Simulation summary

Ru (P6₃/mmc, #194), cleavage along a (0001) plane doped with As at Ru sites, Γ_As = 3.95 nm⁻² (1 per 4 primitive 2D cells), cell charge q = 0, cleaved between atomic planes spaced by 2.13 Å by PBEsol on rescaled r2SCAN geometries (remark: not checked against measurements; may be of another magnetic state) → relaxed work of separation (both faces together) 4.86 J/m²
InP (F-43m), cleavage on the (100) plane, with a stepped cut in a cell of 5.91 × 5.91 Å by r2SCAN+rVV10 on r2SCAN geometries (remark: not checked against measurements; the clean faces are a reconstruction, which may need heat to form; may depend on the slab's thickness) → relaxed work of separation (both faces together, for the lowest structure found in r2SCAN) 2.16 J/m²
nickel silicide (Ni₃Si) (Pm3̄m, #221), mode I cleavage on (111), L12, cleavage-plane spacing 2.00 Å, symmetric Ni/Si mixed termination by PBEsol on rescaled r2SCAN geometries (remark: not checked against measurements; may be of another magnetic state) → relaxed work of separation (both faces together, in the 1×1 cell) 4.57 J/m², rigid work of separation (both faces together, unrelaxed) 4.59 J/m², peak traction (in rigid separation, estimated at r2SCAN's peak opening) 34.1 GPa
Rh (Fm3̄m, #225), cleavage along a (111) plane doped with Ag at Rh sites, Γ_Ag = 4.0 nm⁻² (1 per 4 primitive 2D cells), cell charge q = 0, cleaved between atomic planes spaced by 2.19 Å by RPBE on rescaled r2SCAN geometries (remark: not checked against measurements; may be of another magnetic state) → relaxed work of separation (both faces together) 3.03 J/m²
Ti2N (P42/mnm), cleavage on the (100) plane, anti-rutile-type structure, cut between atomic planes 0.46 Å apart, with Ti outermost on both sides by PBEsol on rescaled r2SCAN geometries (remark: not checked against measurements; may be of another magnetic state) → relaxed work of separation (both faces together, in the 1×1 cell) 6.22 J/m², rigid work of separation (both faces together, unrelaxed) 7.00 J/m², peak traction (in rigid separation, estimated at r2SCAN's peak opening) 38.3 GPa
indium gallium zinc oxide (InGaZnO₄) (R3m, #160), mode I cleavage on (0001), R3m with ordered cations, split across a 1.96 Å interplanar gap, one surface ending in O, the other in Ga and O by r2SCAN+rVV10 on r2SCAN geometries (remark: not checked against measurements; a lower structure may be missing; may depend on the slab's thickness) → relaxed work of separation (both faces together, in the 1×1 cell) 3.80 J/m²
nickel germanide (NiGe) (Pnma, #62), mode I cleavage on (001), MnP-type, lattice setting b < a < c, Ge outermost on both faces, cleavage between layers 1.00 Å apart, reconstructed cell 5.31 by 6.91 Å by r2SCAN+rVV10 on r2SCAN geometries (remark: not checked against measurements) → relaxed work of separation (both faces together, for the lowest structure found in r2SCAN) 3.53 J/m²
molybdenum carbide (MoC) (P6̄m2, #187), mode I cleavage on (101̄0), WC-type, cleaved between atomic layers 1.68 Å apart to give C- and Mo-terminated surfaces by PBEsol on rescaled r2SCAN geometries (remark: not checked against measurements) → relaxed work of separation (both faces together, in the 1×1 cell) 6.96 J/m², rigid work of separation (both faces together, unrelaxed) 7.92 J/m², peak traction (in rigid separation, estimated at r2SCAN's peak opening) 60.9 GPa